M-phase (P21/c) HfO₂ (011) film with 5 layers of metal ions and vacuum on both sides, without adsorbed species | HSE06 on r2SCAN+rVV10 geometries (remark: not checked against measurements) | surface energy (mean of both faces): 1.76 J/m^2 | ΔE vs. bulk monoclinic (P21/c): 818.4 meV per cation | abs. face-to-face vacuum-level offset: 0.62 eV
a free-standing (110) film of 8 cation layers cut from monoclinic (P21/c) ZrO2, at +3% biaxial strain, bare | r2SCAN+rVV10 (remark: not checked against measurements) | surface energy (mean of both faces, relative to the equally strained crystal): 1.60 J/m^2 | energy difference ΔE relative to the undeformed monoclinic (P21/c) bulk crystal: 573.5 meV per cation | E_rel of the parent bulk at equal strain (ref. unstrained bulk m-phase, P21/c): 61.8 meV per cation | abs. face-to-face vacuum-level offset: 0.00 eV